BiRuO3 in R3c, +2% biaxial strain in the (0001) plane / GGA-PBEsol / strain normal to the (0001) plane: -2.030 %
AgHgIn6 in P-6m2, -1% biaxial strain in the (0001) plane / GGA-PBEsol / strain normal to the (0001) plane: 0.943 %
α-Si3N4 in P31c, -3% biaxial strain in the (0001) plane / GGA-PBEsol / strain normal to the (0001) plane: 1.961 %
MgZnSe2 in P3m1, +1.6% biaxial strain in the (0001) plane / GGA-PBE / strain normal to the (0001) plane: -1.149 %
CsLaS2 in R-3m, under biaxial strain of +2% in the (0001) plane / GGA-PBEsol / strain normal to the (0001) plane: -1.469 %
Au2AgSn in P-6m2, under biaxial strain of -2% in the (0001) plane / LDA / strain normal to the (0001) plane: 3.029 %
Cd4HgTe5 in R3m, under biaxial strain of -0.8% in the (0001) plane / GGA-PBEsol / strain normal to the (0001) plane: 0.674 %
In2Al2P3As in R3m, under biaxial strain of -2.4% in the (0001) plane / GGA-PBE / strain normal to the (0001) plane: 1.319 %
Ag4In in P-6m2, under biaxial strain of +3.6% in the (0001) plane / GGA-PBEsol / strain normal to the (0001) plane: -2.940 %
strontium nitride chloride (Sr2NCl) in R-3m, under biaxial strain of -4.5% in the (0001) plane / GGA-PBE / strain normal to the (0001) plane: 2.604 %
Cd5S3Se2 in R3m, -1% biaxial strain in the (0001) plane / r²SCAN / strain normal to the (0001) plane: 0.896 %
AgAu3O2 in R-3m, under biaxial strain of -1.5% in the (0001) plane / GGA-PBEsol / strain normal to the (0001) plane: 2.322 %
ZrMoS4 in P-6m2, under biaxial strain of -1.6% in the (0001) plane / PBE+D3(BJ) / strain normal to the (0001) plane: 0.511 %
Sn2Si6C7Ge in P3m1, under biaxial strain of -1% in the (0001) plane / GGA-PBEsol / strain normal to the (0001) plane: 3.119 %
GeSi2C2 in R3m, under biaxial strain of +1.6% in the (0001) plane / GGA-PBEsol / strain normal to the (0001) plane: -0.752 %
lithium gallium disulfide (LiGaS2) in P-3m1, under biaxial strain of -1.5% in the (0001) plane / GGA-PBEsol / strain normal to the (0001) plane: 0.585 %